When BaPbF6 (space group R-3) is calculated with LAK (remark: doubtful: it includes the strain energy of another functional's geometry), the formation energy is -3.1 eV per atom.

We ran PBEsol on Pd<sub>6</sub>Ge<sub>2</sub>Si (space group P-6, hexagonal) and found that its formation energy is -0.6 eV per atom.

When BeMg<sub>4</sub>S<sub>3</sub>Te<sub>2</sub> (space group R3m, rhombohedral) is calculated with PBEsol, the formation energy is -0.9 eV per atom.

We ran PBEsol on BaHfSe<sub>3</sub> (space group P-1, triclinic) and found that its formation energy is -1.6 eV per atom.

When In<sub>3</sub>NP<sub>2</sub> (space group C222, orthorhombic) is calculated with LDA (remark: doubtful: it includes the strain energy of another functional's geometry), the formation energy is -0.1 eV per atom.

We ran MS0 on Rb2CsIrO6 (space group Fm-3m) and found that its formation energy is -1.0 eV per atom.

When Mg<sub>3</sub>HfTi<sub>2</sub>N<sub>6</sub> (space group C2/m, monoclinic) is calculated with MACE-MPA-0 (machine-learned potential), the formation energy is -1.4 eV per atom.

We ran PBEsol on SrLa2TiO6 (space group C2/m) and found that its formation energy is -3.2 eV per atom.

We ran BLYP on In<sub>2</sub>GaAlSb<sub>4</sub> (space group R3m, rhombohedral) (remark: doubtful: it includes the strain energy of another functional's geometry) and found that its formation energy is -0.2 eV per atom.

We ran r²SCAN on Zr6NiIn2 (space group P-62m) and found that its formation energy is -0.3 eV per atom.

When Mg2BeHgZn2Te3S3 (space group No. 1) is calculated with optPBE-vdW, the formation energy is -0.8 eV per atom.

When CaMgAgAuCd (space group C2221) is calculated with PBEsol+D3(BJ), the formation energy is -0.4 eV per atom.

When ordered ZrSe<sub>1.75</sub>S<sub>0.25</sub> (space group Cm, monoclinic) is calculated with LDA (remark: doubtful: it includes the strain energy of another functional's geometry), the formation energy is -1.4 eV per atom.

When Mg<sub>2</sub>ZnP<sub>2</sub> (space group P3m1, trigonal) is calculated with HSE06 (remark: doubtful: it includes the strain energy of another functional's geometry), the formation energy is -0.6 eV per atom.

When Sr<sub>2</sub>Ca<sub>2</sub>Cd<sub>2</sub>As<sub>2</sub>SbP (space group Cm, monoclinic) is calculated with WC (remark: doubtful: it includes the strain energy of another functional's geometry), the formation energy is -0.9 eV per atom.

We ran LDA on ordered GaP<sub>0.5</sub>Sb<sub>0.5</sub> (space group I-42d, tetragonal) and found that its formation energy is -0.3 eV per atom.

We ran PBEsol on Hf<sub>2</sub>TaC<sub>2</sub> (space group R-3m, rhombohedral) and found that its formation energy is -0.8 eV per atom.

We ran WC on platinum monoboride (space group Pnma, orthorhombic) (remark: doubtful: it includes the strain energy of another functional's geometry) and found that its formation energy is 0.0 eV per atom.

When LaAgZn<sub>2</sub> (space group Fm-3m, cubic) is calculated with PBEsol, the formation energy is -0.3 eV per atom.

We ran rVV10 on Zr2PtSe3STe2 (space group Cm) and found that its formation energy is -0.8 eV per atom.

When MgIn<sub>2</sub>SnS<sub>4</sub> (space group I-42m, tetragonal) is calculated with rev-vdW-DF2, the formation energy is -0.7 eV per atom.

We ran HSE06+D3(BJ) on ZrTiSe<sub>2</sub>Te<sub>2</sub> (space group P3m1, trigonal) and found that its formation energy is -1.2 eV per atom.

We ran r2SCAN+rVV10 on Pt<sub>2</sub>InF<sub>8</sub> (space group C2/m, monoclinic) and found that its formation energy is -1.8 eV per atom.

We ran HSE06 on TiSSe (space group Pnma) and found that its formation energy is -1.3 eV per atom.